Q: What does r2SCAN on r2SCAN+rVV10 geometries give for intact adsorbed BF3 on α-cristobalite SiO2(101) surface with 2.4 OSi(CH3)3 and 2.4 OH groups per nm² (surface coverage 0.61 nm⁻²) (remark: one of several forms of this termination)?
A: The shift of the vacuum level by the adsorbate (relative to the adsorbate-free surface) is 0.33 eV.